First-principles data

RPBE//r2SCAN+rVV10 gives the removal of one surface atom as CI4(g) on 4H-SiC(0001), with one H on each top Si atom, after replacing 6.1 H per nm² by I (0.98 nm² cell) (remark: not checked against measurements; an upper bound; on the hexagonally stacked one of this polytype's two terraces) a removal energy (at the easiest site found, with any ligands taken from the surface) of 8.99 eV.

detailed balance with unit sticking on rev-vdW-DF2 predicts that IrCp(CO)2 adsorbed on Ir(100) (remark: this method missed its lab check on binding energies; an adsorbate's ring lies on the surface, and has nearly left its metal) has a log10 of the desorption rate constant in s⁻¹ (200 °C) of -30.9, a log10 of the desorption rate constant in s⁻¹ (300 °C) of -22.2 and a log10 of the desorption rate constant in s⁻¹ (400 °C) of -16.1.

TASK gives interstitial hydrogen close to the interface of nitridated SiO2 on the polar faces of 4H-SiC (4.7 Å into the 4H-SiC from interface 2, the C face, (000-1), of 4H-SiC against nitrided SiO2, bonded to 1 C at charge +1, bonded to 4 Si at charge -1) (remark: one site in one model; shallow levels aren't counted; its depth differs with its charge) a stable charge with the Fermi level at the VBM of 4H-SiC of 1 e and a stable charge with the Fermi level at the CBM of 4H-SiC of -1 e.

r2SCAN+rVV10 predicts that Li+Hf co-substituted GaN in the zinc blende structure (cation site fractions: Li 12.5%, Hf 25%) (0 GPa, Ga30Hf12Li6N48 quasirandom supercell, single configuration) has a volume per cation site of 24.56 Å³.

r2SCAN-D4//ωB97X-D3(BJ) gives the reactant complex of the gas-phase abstraction Sn(N(CH3)2)4 + CH3 → Sn(CH3NCH2)(N(CH3)2)3 + CH4 (doublet state) (remark: not checked against measurements) an enthalpy at 298 K relative to the separated reactants of -5.7 kJ/mol.

rev-vdW-DF2 predicts that the reaction Ti(CH3)2(Cp)* → Ti(CH3)2* + (Cp)* on Si/Ti-terminated Ti5Si3(0001) (remark: this method puts whole depositions too far uphill; the program warned about an electronic state) has a reaction energy (each species adsorbed separately) of -0.10 eV.

HSE06 gives C on N's site next to O on N's site in h-BN [P63/mmc] (at the measured lattice, charge +1, spin 1/2, about Cs symmetry, nucleus: B with 2 N at 1.43 to 1.44 Å and 1 C at 1.51 Å, 1.51 Å from the atom with the most spin) (remark: in a test radical the isotropic part was over 25% off the all-electron value) a principal ¹¹B hyperfine value (smallest in size) of -17.2 MHz, a principal ¹¹B hyperfine value (middle in size) of -18.0 MHz, a principal ¹¹B hyperfine value (largest in size) of -23.0 MHz and a core-polarization part of the isotropic ¹¹B hyperfine coupling of -0.05 MHz.

r2SCAN ΔSCF gives an In atom (neighbours O at 2.12, 2.12, 2.15, 2.15, 2.20 and 2.30 Å; nearest metal Zn at 3.02 Å; 2.78 Å from the defect) at interstitial H (charge +1; as a hydroxyl; nearest metals In at 2.5 Å, Zn at 2.6 Å, In at 2.6 Å, Zn at 2.7 Å and Zn at 2.8 Å) in amorphous In-Ga-Zn-O (In:Ga:Zn = 2:1:3) (remark: not checked against measurements; a learned potential made the glass; without the cell's charged background, about 0.2 eV higher per unit of positive charge) a core-level In 3d binding-energy shift (relative to its element's mean in the defect-free film) of 0.03 eV.